[hybrid DFT (HSE06)] c-indium(III) oxide, H_i-O_i pair, charge 0, spin 1/2, about C1 symmetry, nucleus: In with 6 O at 2.17 to 2.24 Å, 2.64 Å from the atom with the most spin (remark: this charge is never the stable one; the isotropic part lacks core polarization): A_iso(¹¹⁵In) = -49.9 MHz, ¹¹⁵In dipolar hyperfine coupling T (A∥ = A_iso + 2T) = -1.89 MHz